DFT results

r2SCAN+rVV10 predicts that Cd2SnSiP4 (I-4) has a ΔH_f of -0.2 eV/atom.